First-principles data

## PtPdSeS₃ (Cm, #8)
rev-vdW-DF2 results
energy relative to the composition-weighted average of PtPdS₄ and PtPdSe₄ in their C2/m forms: 6.415 meV per atom